Simulation summary

According to transition-state theory on r²SCAN+rVV10, the reaction N-Ta(NtBu)(NEt2)2* + N2H4 → N-Ta(NtBu)(NEt2)(NHNH2)* + HNEt2 (co-reactant's ligand exchange; following N-H* + Ta(NtBu)(NEt2)3 → N-Ta(NtBu)(NEt2)2* + HNEt2; the grafted Ta is bonded to one NH of the surface) on β-Si₃N₄(0001) with NH₂ at 6.0 × 10¹⁴ cm⁻² and NH at 6.0 × 10¹⁴ cm⁻² (cell area 1.50 nm²) (remark: this method missed its lab check on barriers; a higher saddle may lie on the way) has a log10 k for the surface reaction of the adsorbed reactant (k in s⁻¹, 300 °C) of 4.0 and a log10 k for the surface reaction of the adsorbed reactant (k in s⁻¹, 400 °C) of 5.1.

According to harmonic transition-state theory on optB88-vdW//rev-vdW-DF2, the reaction Rh(cod)(Cp)* + O* → Rh(cyclo[CCHCHCHCH])(cod)* + OH* on Rh(100) (cod: 1,5-cyclooctadiene) (remark: the same calculation in rev-vdW-DF2 missed its lab check on barriers; an adsorbate's ring lies on the surface, and has nearly left its metal) has a log10 of the reverse rate coefficient in s⁻¹ per surface site at 300 °C, for unit coverages of the reacting species of -13.7.

At the DLPNO-CCSD(T)/CBS//B3LYP-D4 plus ωB97M-V/SMD solvation level, the reaction of the HF₂⁻ anion with Si(OSiH₃)(OH)₂–OSiH₃ (model compound for SiO₂) that cleaves the Si–O linkage in water (no additional explicit H2O molecules, 1 mol/L etchant, associative route) (remark: this method missed its lab check; with so few waters the separated reactants lie too high, so the etchant seems too reactive) shows a ΔG of the reactant complex vs. separated reactants (25 °C) of -3.9 kJ mol⁻¹, a first transition-state free energy referenced to the reactants at infinite separation (silicon–fluorine bond formation, 25 °C) of 29.4 kJ mol⁻¹, a ΔGIM relative to the sum of the isolated reactants (adduct intermediate, T = 25 °C) of 15.2 kJ mol⁻¹, a Gibbs free energy ΔG at 25 °C of the second transition state, in which the Si–O bond breaks and H is transferred, referenced to infinitely separated reactants of 34.8 kJ mol⁻¹ and a G_rel of the product complex (25 °C, reference: infinitely separated reactants) of 2.3 kJ mol⁻¹.

According to DD-r²SCAN, a carbon interstitial neighboring the oxygen interstitial in 4H-carborundum (total magnetic moment 0 μB for q = +2 and 1 μB for q = +1) (remark: such barriers missed their lab check, and real ones can be far lower) has a Marcus barrier for conduction-band electron capture by the +2 charge state of 1.92 eV, a classical hole capture barrier at charge +1 from the configuration coordinate diagram of 0.34 eV and a Marcus activation energy for hole capture by the defect in charge state +1 of 0.33 eV.

At the LAK on r²SCAN geometries level, an O atom (bonded to 4 Zn; 3.08 Å from the defect) at an O vacancy holding two H (charge +2; as one H on metal and a hydroxyl; the missing O was bonded to 1 In and 2 Zn; nearest metals Zn at 1.9 Å, Zn at 2.0 Å, In at 2.2 Å, Zn at 2.7 Å and Zn at 3.1 Å) in amorphous In-Ga-Zn oxide (In:Ga:Zn = 5:1:6) (remark: such values missed their lab check; a learned potential made the glass) shows a C_Q (e²qQ/h) of ¹⁷O of -2.02 MHz.

According to harmonic transition-state theory on optB88-vdW//rev-vdW-DF2, ring opening of adsorbed cyclo[C(CH)CHCHCHCH] to CHCHCHCHCCH* on Ir(100) (remark: the same calculation in rev-vdW-DF2 missed its lab check on barriers) has a log10(k1/s⁻¹), forward step, T = 200 °C of 4.7, a log10(k1/s⁻¹), forward step, T = 300 °C of 6.2, a log10(k1/s⁻¹), forward step, T = 400 °C of 7.3 and a log10(k_rev/s⁻¹) at 300 °C of 3.0.

At the transition-state theory on RPBE with r²SCAN+rVV10's prefactor level, a single Pd adatom on TiN(111) with 1 ML of O occupying the sites of the next N layer (remark: the same calculation in r2SCAN+rVV10 missed its lab check on barriers; an idealized termination; only a scale, as the barrier is under 3 kT) shows a k_hop per path along the easiest direction (T = 250 °C) of 8.4e+10 s⁻¹ and a k_hop per path along the easiest direction (T = 400 °C) of 1.4e+11 s⁻¹.

According to rev-vdW-DF2, a stack of α-In2Se3-type In2S3 (fourfold side up), α-In2Se3-type In2S3 (fourfold side down) and α-In2Se3-type In2S3 (fourfold side down) (bottom to top) in AcBbA BaAcB AbBcA stacking (sites lettered from the bottom, anions in capitals) (remark: not checked against measurements; rough, as the gap is nearly or fully closed; this method probably binds layers somewhat too strongly) has an interlayer adhesion energy per interface of 16.05 meV/Å².

According to r²SCAN, the bromine interstitial in ruthenium monoaluminide (RuAl) (space group Pm-3m, no. 221) (preferred site, Br with 2 Al and 4 Ru as neighbors, host Al displaced from regular lattice positions) has a minimum Br-Al distance of 2.20 Å, a minimum Br-Ru distance of 2.32 Å and a d(Br–V_Al) with the vacancy at the nearest ideal Al site of 1.49 Å.

At the r²SCAN level, an extra B atom in amorphous Ti47N33O20 (relaxed from the largest voids, mean over sites) (remark: a learned potential made the glass) shows a Bader charge of B at the saddle point of the lowest-barrier hop of 0.62 e, a Bader volume of B at the transition state of the easiest hop of 8.9 Å³, a m_B at the transition state (TS) of the lowest-barrier hop of 0 μB and a distance from B to its nearest atom at the easiest hop's saddle of 1.38 Å.

According to r²SCAN, an O atom (bonded to 3 In; 2.69 Å from the defect) at an O vacancy holding one H (charge +1; as H on metal; the missing O was bonded to 4 In; nearest metals In at 2.3 Å, In at 2.4 Å, In at 2.5 Å, In at 2.5 Å and In at 3.0 Å) in In₂O₃ in the amorphous phase (remark: not checked against measurements; a learned potential made the glass; without the cell's charged background, about 0.2 eV higher per unit of positive charge; with the core hole its sign may differ) has an initial-state O 1s core-level shift (CLS) from the mean O binding energy in the defect-free film of -0.09 eV and an O 1s binding energy shift without final-state effects, relative to the same atom in the absence of the defect of -0.22 eV.

According to G0W0@ωB97X-D3(BJ)//ωB97X-D3(BJ), gaseous TiPh(OMe)3 (name: trimethoxo(phenyl)titanium) (remark: not checked against measurements) has a binding energy of occupied level 13, counted from the highest, with levels of like energy grouped of 15.4 eV, a binding energy of occupied level 14, counted from the highest, with levels of like energy grouped of 15.4 eV, a binding energy of occupied level 15, counted from the highest, with levels of like energy grouped of 15.6 eV, a binding energy of occupied level 16, counted from the highest, with levels of like energy grouped of 16.7 eV, a binding energy of occupied level 17, counted from the highest, with levels of like energy grouped of 18.7 eV and a binding energy of occupied level 18, counted from the highest, with levels of like energy grouped of 19.1 eV.